First-principles data

* the gas-phase dissociative ionization e⁻ + HCOOH → HOCH + O⁺ + 2 e⁻, parent molecule: formic acid: CCSD(T)//ωB97X-D3(BJ) thermodynamic threshold energy at 0 K 20.97 eV
* amorphous Al<sub>2</sub>O<sub>3</sub> with 7.2 OH per 100 Å² of surface, reaction O-H* + HfCp2Cl2 → O-Hf(C5H5)Cl2* + CpH (HfCp2Cl2 = dichlorobis(cyclopentadienyl)hafnium), A = 1.11 nm², P = 10 Pa: transition-state theory on ωB97M-V//r2SCAN+rVV10 (remark: r2SCAN+rVV10 missed its lab check on sticking probabilities; one patch of a glass that a learned potential made; the slab has a lower form; with estimated vibrations) lg(r<sub>net</sub> / s⁻¹) per site, competing pathways excluded, T = 150 °C -0.9, lg(r<sub>net</sub> / s⁻¹) per site, competing pathways excluded, T = 250 °C 0.8, lg(r<sub>net</sub> / s⁻¹) per site, competing pathways excluded, T = 350 °C 0.4, lg(r<sub>net</sub> / s⁻¹) per site, competing pathways excluded, T = 450 °C 0.0
* clean monoclinic HfO<sub>2</sub>(001), ordered monolayer of the sulfonic acid C12H26O3S (R-SO3H → RSO3* + H*, R = dodecyl, H* on a surface anion): optB88-vdW on rev-vdW-DF2 geometries (remark: this kind of calculation missed its lab check; at one density or more, includes a rearrangement of the surface) more stable of the coverages 2.53 and 3.79 by energy per molecule 2.53 molecules/nm²
* N_O defect in amorphous InGaZnO<sub>4</sub> with a low mass density of 5.24 g cm⁻³, O site originally coordinated by two Zn at 1.99 and 2.00 Å and two In at 2.05 and 2.16 Å: DD-PBE0 (remark: a learned potential made the glass; not checked against measurements, and a related check on crystals missed; one site in one model) ΔE<sub>rxn</sub> of O vacancy filling (½N<sub>2</sub> reference, charge 0 → -1, E<sub>F</sub> = E<sub>C</sub>, negative when favored) -0.03 eV, ΔE<sub>rxn</sub> of O vacancy filling (½N<sub>2</sub> reference, charge +2 → -1, E<sub>F</sub> = E<sub>C</sub>, negative when favored) -1.58 eV
* a-In–Ga–Zn–O with cation ratio In:Ga:Zn = 1:3:2, Ga atom (bonded to 4 O; 3.97 Å from the defect) at interstitial H (charge +1; as a hydroxyl; nearest metals Zn at 2.4 Å, Zn at 2.5 Å, In at 2.6 Å, Zn at 2.7 Å and Zn at 3.0 Å): HSE06 on r2SCAN geometries (remark: such values missed their lab check; a learned potential made the glass; the sign means little, as η is near 1) NQCC C_Q for Ga-71 -18.1 MHz
* SiO<sub>2</sub> (amorphous, low density), reaction Si-O + H2O → Si-OH + H-O of one molecule with one Si-O bond, average of 3 typical bonds: rev-vdW-DF2 on r2SCAN+rVV10 geometries (remark: barely checked against measurements; the glass is a bond-switching model; probably about 0.2 eV too low, to judge by coupled cluster on molecules) transition-state energy relative to the gas-phase molecule and pristine glass 1.29 eV, activation energy E<sub>a</sub> from the lowest-energy pre-reaction state at the bond 1.56 eV
* surface reaction Al(CH<sub>3</sub>CH(CH<sub>2</sub>)CH<sub>3</sub>)2Cl(ads) → Al(CH<sub>3</sub>CH(CH<sub>2</sub>)CH<sub>3</sub>)Cl(ads) + CH<sub>3</sub>CH(CH<sub>2</sub>)CH<sub>3</sub>(ads) on RhAl(110) with mixed Al/Rh termination: optB88-vdW//rev-vdW-DF2 (remark: this method puts whole depositions too far uphill; an adsorbate has partly split) reaction energy for separately adsorbed reactants and products 0.03 eV
* β-Si<sub>3</sub>N<sub>4</sub>(0001) covered with NH<sub>2</sub> (6.0 nm⁻²) and NH (6.0 nm⁻²), band of the wag of NH2 bonded to two Si (one mode per cell) at the reacting site after the step N-MoF5* + NH3 → N-MoF4(NH2)* + HF (earlier: MoF6 binds at N-H and loses F as HF; one surface proton had also moved), slab model with a cell area of 1.5 nm²: DFT-PBEsol (remark: not checked against measurements; the product may have lower forms; rough, from few k-points) infrared intensity per cell, sum of the two in-plane polarizations 250 km/mol
* θ-TaN(0001), with a full layer of NH in the places of the next N, H2 adsorbed, 0.89 nm² cell: transition-state theory on r2SCAN+rVV10 (remark: not checked against measurements) log10 of the first-order rate constant for molecular desorption in s⁻¹ at 350 °C 13.0, log10 of the first-order rate constant for molecular desorption in s⁻¹ at 450 °C 12.9
* dissociative attachment process e + SnO(OH)<sub>2</sub> → O⁻ + Sn(OH)<sub>2</sub> in the gas phase: PBE0-D3(BJ)//ωB97X-D3(BJ) (remark: not checked against measurements) thermodynamic threshold energy at 0 K 0.94 eV
* the gas-phase ligand exchange SnCl4 + SiH2Cl2 → SnHCl3 + SiHCl3: ωB97X-D3(BJ) activation entropy ΔS‡ at 298 K and 1 bar for the singlet pathway from isolated reactants -166.1 J/(mol K), ZPVE term in the enthalpy barrier for the singlet channel with respect to infinitely separated reactants 3.5 kJ/mol
* the reaction N2* → 2 N* on Mo(110): harmonic transition-state theory on RPBE//rev-vdW-DF2 decadic logarithm of the forward rate coefficient in s⁻¹ at 200 °C 7.6, decadic logarithm of the forward rate coefficient in s⁻¹ at 300 °C 8.6, decadic logarithm of the forward rate coefficient in s⁻¹ at 400 °C 9.4, log10 of the site-normalized backward rate constant in s⁻¹ at unit coverages, 300 °C -9.0, log10 of the reaction probability per gas-surface collision at 300 °C -1.1